Formula	Case	Method	Reciprocal of the direction-averaged inverse hole effective mass [mₑ]
monoclinic CBr₄	at 8 gigapascals	rVV10	0.877